DFT results

* Ru(0001) with 1 ML of H in fcc hollow sites, MoO2Cl2 adsorbed, lateral cell area 1.01 nm², under 10 Pa of gas: transition-state theory on rev-vdW-DF2//r²SCAN+rVV10 (remark: not checked against measurements; another reaction may be faster) log10 of the equilibrium fractional coverage by the intact molecule at 250 °C, ignoring reactions -9.5
* interstitial H in amorphous In-Zn oxide (In:Zn = 1:1), 162-atom sample no. 3: HSE06 + transition-state theory with r²SCAN prefactors (remark: a learned potential made the glass; the activation energy is too high, to judge by measurements) activation energy of the defect diffusion coefficient, charge +1, 100–400 °C 1.03 eV, common logarithm of the pre-exponential diffusion constant D₀ in cm² s⁻¹, charge state +1, 100 to 400 °C -1.4
* amorphous 1:1:4 indium-gallium-zinc oxide, Zn atom (bonded to 4 O; 3.18 Å from the defect) at interstitial H (charge -1; as H on metal; nearest metals Zn at 1.7 Å, In at 1.9 Å, Zn at 2.5 Å, In at 2.9 Å and Zn at 3.2 Å): r²SCAN (remark: such values missed their lab check; a learned potential made the glass; usually not the lowest form at this charge) ⁶⁷Zn NMR quadrupolar coupling parameter C_Q 21.0 MHz, quadrupolar asymmetry parameter η$_{Q}$ 0.73
* SiI$_{3}$N(CH$_{3}$)$_{2}$ adsorbed on Si-terminated t-MoSi$_{2}$(112): rev-vdW-DF2 (remark: this method missed its lab check on binding energies) Gibbs free energy change on adsorption (harmonic) at 200 °C and 10 Pa 0.36 eV, Gibbs free energy change on adsorption (harmonic) at 300 °C and 10 Pa 0.67 eV, Gibbs free energy change on adsorption (harmonic) at 400 °C and 10 Pa 0.97 eV
* bare Mo(110), reaction MoCl5 → MoCl4* + Cl* at a full inhibitor layer of benzotriazole (bound by benzotriazole → C6H5N3*; 2.0 per nm²), less one molecule per cell,, 1.54 nm² cell, gas at 10 Pa: transition-state theory on rev-vdW-DF2//r²SCAN+rVV10 (remark: not checked against measurements; an upper limit; with estimated vibrations) log10 of the reactive sticking coefficient at 400 °C 0.0
* gas-phase dissociative electron attachment e⁻ + SnH3(OMe) → SnH3⁻ + OCH3: ωB97M-V//ωB97X-D3(BJ) (remark: not checked against measurements) thermodynamic threshold (T = 0 K) 1.35 eV
* Ta [Im$\bar{3}$m, No. 229], substitutional nickel impurity next to a vacancy (Ni$_\text{Ta}$–Vac$_\text{Ta}$), in the energetically most favorable arrangement on its migration route: RPBE (remark: the same calculation in PBEsol missed its lab check) algebraically smallest eigenvalue of P$_{ij}$, the elastic dipole tensor (positive if the crystal expands) -18.4 eV, P$_{2}$, elastic dipole tensor eigenvalue with P$_{1}$ ≤ P$_{2}$ ≤ P$_{3}$ (positive for expansion) -18.4 eV, P$_{1}$ (elastic dipole principal values ordered P$_{1}$ ≥ P$_{2}$ ≥ P$_{3}$, positive for dilatation of the crystal) -17.9 eV
* two-atom system of uncharged Pd and Xe in free space, lowest-energy electronic solution found, classical scattering integral over the repulsive part of the pair potential, energy as E$_{CM}$: scalar-relativistic r²SCAN (remark: not checked against measurements) momentum-transfer cross section at 100 eV 5.36 Å², momentum-transfer cross section at 300 eV 3.55 Å², momentum-transfer cross section at 1000 eV 2.02 Å², momentum-transfer cross section at 3000 eV 1.09 Å²
* an isolated pair of neutral F and La atoms, lowest electronic state found, spin-unrestricted: scalar-relativistic r²SCAN (remark: spin-contaminated, so the true ground state's may differ) net number of unpaired electrons at 1.5 Å 0.00, net number of unpaired electrons at 1.6 Å 0.00
* monolayer MoS2, with one top S in 16 missing, etch step SOCl2(g) → Cl (on 3 Mo) + SOCl (near the surface, with no covalent bond to it) (SOCl2 breaking its S-Cl bond), computational cell spanning 1.40 nm² in the surface plane: r²SCAN+rVV10 ZPE(TS) − ZPE(adsorbed reactant) -0.02 eV, ZPE correction to the transition-state energy relative to the separated reactants -0.01 eV, zero-point energy correction to the adsorption energy prior to reaction 0.01 eV
* epsilon1-Cu$_{3}$Ge, in the setting with a < b: GGA-PBEsol (remark: not checked against measurements) ballistic-limit conductance per cross-sectional area, current crossing the (001) plane 0.695 ×10¹⁵ S/m², ballistic-limit conductance per cross-sectional area, current crossing the (100) plane 0.824 ×10¹⁵ S/m², ballistic-limit conductance per cross-sectional area, current crossing the (010) plane 0.819 ×10¹⁵ S/m², ballistic-limit conductance per cross-sectional area, current crossing the (110) plane 0.846 ×10¹⁵ S/m², ballistic-limit conductance per cross-sectional area, current crossing the (101) plane 0.795 ×10¹⁵ S/m², ballistic-limit conductance per cross-sectional area, current crossing the (011) plane 0.747 ×10¹⁵ S/m²
* amorphous MoO$_{3}$ with 4.1 × 10¹⁴ OH/cm² (model of Mo native oxide), reaction O-H* + Ru(acac)3 → O-Ru(acac)2* + Hacac (Ru(acac)3 = tris(acetylacetonato)ruthenium), cell footprint 1.46 nm²: HSE06-D3(BJ)//r²SCAN+rVV10 (remark: r2SCAN+rVV10 missed its lab check on barriers; from a constrained structure, not a true saddle; one patch of a glass that a learned potential made) apparent barrier (transition state vs. separated reactants) -0.53 eV
* ZnS [F$\bar{4}$3m, No. 216], intrinsic stacking fault (ISF) on (111), in-plane biaxial strain of +2% (positive = tensile): PBEsol on r²SCAN geometries (remark: not checked against measurements) fault energy per unit area 17.2 mJ/m²
* amorphous ternary oxide containing gallium and zinc in a mole ratio of 2 to 1, Ga atom (bonded to 4 O; 3.63 Å from the defect) at an O vacancy holding one H (charge -1; as H on metal; the missing O was bonded to 2 Ga and 1 Zn; nearest metals Ga at 1.4 Å, Zn at 1.5 Å, Ga at 2.1 Å, Zn at 3.1 Å and Ga at 3.3 Å): HSE06 on r²SCAN geometries (remark: such values missed their lab check; a learned potential made the glass; metals trap two of the electrons, and in HSE06 such forms are almost never as stable as charge +1; the sign means little, as η is near 1) C_Q (e²qQ/h) of ⁷¹Ga 19.4 MHz
* monoclinic HfO2 [P21/c], Ti on Hf's site next to interstitial N, in its lowest form at each charge: HSE (remark: the supercell may bias an open shell's anisotropy; not checked against measurements) ε(+2/+1) − E$_{VBM}$ at ΔV/V = -1.5% (hydrostatic) 1.886 eV, ε(+2/+1) − E$_{VBM}$ at ΔV/V = +1.5% (hydrostatic) 1.980 eV, thermodynamic transition level ε(+2/+1) relative to the valence band maximum under -2% biaxial strain in the (001) plane 1.906 eV, thermodynamic transition level ε(+2/+1) relative to the valence band maximum under +2% biaxial strain in the (001) plane 2.033 eV, ε(+2/+1) − E$_{VBM}$ under [100] uniaxial stress at -1% strain 1.905 eV, ε(+2/+1) − E$_{VBM}$ under [100] uniaxial stress at +1% strain 1.944 eV
* interstitial Cu atom in organosilicate glass (SiCOH) with CH3:Si = 1:1, charge state q = 0, arithmetic mean over cells: r²SCAN (remark: the glass is a bond-switching model; charge or spin leaves the guest in some cells) Q$_{Bader}$(Cu) at the saddle point of the migration path 0.34 e, M$_{tot}$ at the migration TS 1 μ_B, first-neighbor distance of Cu at the saddle point for migration 1.47 Å, deformation energy of the glass at the diffusion transition state 4.75 eV
* symmetric Σ9 [1$\bar{1}$0] tilt grain boundary with (114) boundary plane in fcc Rh: r²SCAN distance from the center of the largest interstitial hole to the nearest nucleus 2.01 Å
* amorphous In2O3, In atom (bonded to 6 O at 2.10 to 2.31 Å), defect-free, quenched sample 4: LAK on r²SCAN geometries (remark: such values missed their lab check, which had only other elements; a learned potential made the glass) indium-115 quadrupolar coupling C_Q 168 MHz
* a-Si$_{3}$N$_{4}$, reaction Si-N + NH3 → Si-NH2 + H-N of one molecule with one Si-N bond, single typical site: bond length 1.84 Å, Si under attack with 4 N neighbors, departing N with 3 Si neighbors and angles to the bond of 102° and 118°: r²SCAN+rVV10 (remark: this method missed its lab check on reaction energies; a learned potential made the glass; other bonds change too) G(products) − G(reactants) at 25 °C with each gas at 1 bar 2.13 eV, G(products) − G(reactants) at 400 °C with each gas at 1 bar 2.85 eV, G(products) − G(reactants) at 900 °C with each gas at 1 bar 3.78 eV
* gas-phase dissociation SbH2(OiPr) → SbH(OiPr) + H: ωB97M-V//ωB97X-D3(BJ) (remark: not checked against measurements) BDE at 0 K 2.69 eV
* amorphous In-Ga-Zn oxide (In:Ga:Zn = 2:1:2), O atom (bonded to 1 In and 3 Zn; 3.04 Å from the defect) at interstitial H (charge -1; as a hydroxyl; nearest metals Zn at 2.3 Å, In at 2.5 Å, Zn at 2.5 Å, In at 2.6 Å and Ga at 2.7 Å): r²SCAN (remark: such values missed their lab check; a learned potential made the glass; it may ionize in a larger cell; metals trap two of the electrons, and in HSE06 such forms are almost never as stable as charge +1; includes a lasting rearrangement of the glass) C_Q (e²qQ/h) of ¹⁷O 1.68 MHz, quadrupolar asymmetry parameter η$_{Q}$ 0.67
* diamond cubic Si, substitutional zinc impurity next to a vacancy (Zn$_\text{Si}$–Vac$_\text{Si}$), total magnetic moment 1 μB for q = -1 and 2 μB for q = -2, metastable configuration at q = -2: HSE (remark: it has rearranged away from the named sites; the spin is unsure; such values missed their lab check) Franck–Condon shift d$_{FC}$ in charge state -1, from the geometry of charge state -2 0.04 eV, Huang-Rhys parameter for charge state -1, from the relaxed geometry of charge state -2 1.7, effective vibrational energy ħΩ of the charge -1 state along the -1/-2 configuration coordinate 21 meV, Franck–Condon shift d$_{FC}$ in charge state -2, from the geometry of charge state -1 0.04 eV, Huang-Rhys parameter for charge state -2, from the relaxed geometry of charge state -1 1.9, effective vibrational energy ħΩ of the charge -2 state along the -1/-2 configuration coordinate 22 meV
* splitting of surface-bound NH into adsorbed hydrogen and nitrogen atoms on Si-terminated NbSi$_{2}$(10$\bar{1}$2): optB88-vdW//rev-vdW-DF2 (remark: the same calculation in rev-vdW-DF2 missed its lab check; the surface itself rearranges) activation barrier relative to the adsorbed reactant 1.48 eV
* amorphous Ga-Zn oxide (Ga:Zn = 5:1), Zn atom (neighbours O at 1.94, 1.98, 2.10, 2.10 and 2.36 Å; nearest metal Ga at 2.81 Å; 7.09 Å from the defect) at an O vacancy holding one H (charge 0; as H on metal; the missing O was bonded to 3 Ga; nearest metals Ga at 1.7 Å, Ga at 1.8 Å, Ga at 2.4 Å, Ga at 3.4 Å and Ga at 3.7 Å): HSE06 on r²SCAN geometries (remark: a learned potential made the glass; this form is never the stable one in HSE06) spin-up minus spin-down s-electron count in the atomic PAW sphere 0.002 electrons, l = 1 projected spin population in the atom's PAW augmentation sphere 0.002 electrons, spin-up minus spin-down d occupation in the atom's PAW sphere 0.002 electrons
* Rh(acac)(CO) + CH$_{3}$OH → RhH(CH$_{3}$O)(acac)(CO) (oxidative addition, gas phase), acac: acetylacetonate: r²SCAN-D4//ωB97X-D3(BJ) (remark: the same calculation in ωB97M-V missed its lab check on transition metals' reaction enthalpies; a species has a lower, rearranged form) molar reaction enthalpy Δ$_{r}$H at T = 298 K -62.8 kJ mol⁻¹
* TiN(111), with a full layer of O in the places of the next N, and H on one O in three, F atom (bonded to B; accepting an H bond from O; one of 3 alike) of intact adsorbed BF3, coverage 1.08 per nm²: r²SCAN on r²SCAN+rVV10 geometries (remark: an idealized termination) initial-state Bader charge of F (no core hole) -0.84 e, q$_{Bader}$(F) with the core hole (hole charge included) -0.02 e, number of electrons gained by the adsorbate on core-hole formation from Bader analysis, which overestimates the charge transfer 0.18
* gaseous ScH2⁻, singlet, anion of: scandium dihydride: ωB97X-D3(BJ) centre-to-ligand Sc–H distance 1.914 Å, H–Sc–H interatomic angle 116 deg
* IrAl [Pm-3m], Ir-Al divacancy: RPBE (remark: not checked against measurements; pairs of vacancies form at almost no cost in this crystal) E$_{b}$ for Al vacancy and Ir vacancy (energy released on pairing) -0.38 eV
* chlorine incorporated in place of oxygen in an amorphous oxide of In, Ga and Zn in the atomic ratio 4:2:3, site average, E$_{F}$ at the conduction-band edge, referenced to ½Cl$_{2}$ and ½O$_{2}$: HISS (remark: a learned potential made the glass; not checked against measurements; some of its traps are shallow in r2SCAN, and may ionise in a larger cell) E$_{f}$ (q = -1) 3.47 eV
* gaseous ZrI3, name: zirconium triiodide: ωB97M-V//ωB97X-D3(BJ) (remark: not checked against measurements; a ground state's spin is unsure) AEA 1.91 eV
* electron-impact dissociative attachment of NFCl gas forming NF and Cl⁻: ωB97M-V//ωB97X-D3(BJ) (remark: not checked against measurements) thermodynamic threshold (T = 0 K) -1.53 eV
* amorphous 2:1:1 indium-gallium-zinc oxide, Ga atom (with a share of the trapped electrons; neighbours O at 1.84, 1.87 and 1.93 Å; nearest metal In at 2.81 Å; 1.62 Å from the defect) at an O vacancy (charge 0; the missing O was bonded to 2 In and 1 Ga; nearest metals Ga at 1.6 Å, In at 1.9 Å, In at 2.6 Å, Zn at 2.7 Å and Zn at 2.9 Å): r²SCAN (remark: a learned potential made the glass) increase in s-electron count within the atomic sphere relative to the same atom without the defect 0.07